Al3RhRu2 [P-3m1] by PET-OMat-S (machine-learned potential) => energy of formation -0.8 eV/atom
ordered In0.5Al0.5As0.75Sb0.25 [Cm] by HSE06 hybrid DFT => volume 27 Å³/atom
Cu3Pd2Y2 [C2/m] by SG4 => density of states within about 0.2 eV of the Fermi level 0.497 states/eV per atom
ZrHf3N [Pm-3m] by r2SCAN meta-GGA => lattice constant a 4.511 Å
Sb4ScBi3Se6Te6 [Pm] by HSE06+D3 => computed band gap 0.8 eV
Ir3HfCa2 [P63/mmc] by vdW-DF-C09 => density of states within about 0.4 eV of the Fermi level 0.647 states/eV per atom
Ir3Sc3Ge2Si [P31m] by r2SCAN meta-GGA => density of states within about 0.4 eV of the Fermi level 0.298 states/eV per atom
Nb3Te4 [P63/m] by PET-OMat-S (machine-learned potential) => energy of formation -0.5 eV/atom
ordered GaP0.75As0.25 [P2221], substitutional Te impurity at the As site, 1/4 substitution by DFT (PBEsol) (remark: doubtful) => substitution energy 1.2 eV
Rb2RuCl4Br2 [I4/mmm], (100) surface, 14.2 Å film by MACE-MPA-0 (machine-learned potential) => surface energy 0.1 J/m2
CoSb2O6 (11-20) [P-31m], film thickness 10.4 Å by r2SCAN meta-GGA (remark: not the ground state) => surface energy 1.5 J/m2
La6Pd3PtGe4 [C2] by PET-MAD-S 1.6 (machine-learned potential) => energy of formation -1.0 eV/atom